## silicon dangling bond with three oxygen back bonds near the interface between SiO2 and the polar surfaces of 4H-SiC, 4.6 Å into the amorphous SiO2 from interface 1, the Si face, (0001), of 4H-SiC against SiO2, total charge 0, reaction: Si-H + HCl → Si-Cl + H2
DFT (r2SCAN) results
remark: one path at one site in one model; not checked against measurements
energy of the initial state relative to the neutral passivated site alone and HCl in the gas: 0.23 eV
energy of the transition state relative to the neutral passivated site alone and HCl in the gas: 1.76 eV
reaction energy from separated reactants to separated products: -0.60 eV